DFT results

crystal; symmetry; theory; remark; mean distance from the Ga site to its first shell of neighbours [Å]
Bi4Ga4Se8TeS3; Pm, monoclinic; rev-vdW-DF2; -; 2.922
Hf4Zn2Ga5; P2/m, monoclinic; DFT-r2SCAN; -; 2.882
Ca2LaPt2PdGa3; Amm2, orthorhombic; DFT-PBEsol; doubtful: the result may have an error that comes from the set-up or the analysis; 2.894
Ga2SiO5; Pnma, orthorhombic; DFT-r2SCAN; doubtful: the result may have an error that comes from the set-up or the analysis; 2.014
Ga2Te2ClBr; Cm, monoclinic; HSE06+D3; -; 2.228
La3Ru2Ga3; C2/m, monoclinic; DFT-r2SCAN; -; 3.145
Ga5B2N5P2; R3m, rhombohedral; r²SCAN+rVV10; doubtful: the result may have an error that comes from the set-up or the analysis; 2.145
Ga2Si2S5O; Cm, monoclinic; DFT-HSE06; -; 2.109